Calculations on R-3m KHoS2(0001) on Cmcm Ta3N5(001) with r2SCAN+rVV10 with HSE06 band edges (remark: 4f levels left out) yield a VBO (film − the substrate) of 0.39 eV and a CBO (film − the substrate) of 1.34 eV.